| crystal | case | theory | remark | initial-state O 1s core-level binding energy shift relative to the O average in the defect-free film [eV] | initial-state O 1s core-level shift (CLS) from the same atom's binding energy in the pristine structure [eV] |
|---|---|---|---|---|---|
| amorphous InGaZnO4 | O atom (bonded to 2 In and 2 Ga; 3.52 Å from the defect) at an O vacancy (charge +2; the missing O was bonded to 2 In, 1 Ga and 1 Zn; nearest metals In at 2.3 Å, In at 2.3 Å, Zn at 2.5 Å, Ga at 2.9 Å and Ga at 3.2 Å) | r2SCAN | not checked against measurements; a learned potential made the glass; without the cell's charged background, about 0.2 eV higher per unit of positive charge; with the core hole its sign may differ | 0.37 | 0.23 |